DFT results

| formula | system | theory | effective coordination number of Sc | mean bond length of Sc [Å] | effective coordination number of Hf | mean bond length of Hf [Å] | effective coordination number of O | mean bond length of O [Å] |
|---|---|---|---|---|---|---|---|---|
| polar orthorhombic HfO2 (space group 29) with cation-site Sc at 6.25% and compensating O vacancies on 1.56% of the O sublattice | epitaxially strained to the (111) plane of the polar phase at +3% biaxial strain, in its own lowest-energy orientation, single Hf30Sc2O63 SQS | r²SCAN+rVV10 | 5.9 | 2.138 | 6.5 | 2.137 | 3.3 | 2.139 |